DFT results

Compound; Theory; Remark; Average DOS within approximately ±0.4 eV of the Fermi level [states/eV per atom]
fcc Ag; GGA-PBEsol; doubtful; 0.309